First-principles data

At the r2SCAN+rVV10 level, a freestanding (100)-oriented film of rocksalt GaN (Fm-3m, 8 cation layers thick) (2×2 slab, coverage of 2 HF per 36 Å² on each face) (remark: not checked against measurements) shows a bulk energy of the source polymorph relative to wurtzite (P63mc) of 867.8 meV per cation.